When Bi$_{2}$TeSe (No. 156) ((0001) biaxial strain, ε$_{∥}$ = +2%, ε$_{⊥}$ = 0) is calculated with PBE+D3(BJ), the mean NN distance is 3.043 angstrom, the shortest Se–neighbor distance in the first coordination shell is 2.926 angstrom and the d$_{max}$ from Se to its first coordination shell is 3.149 angstrom.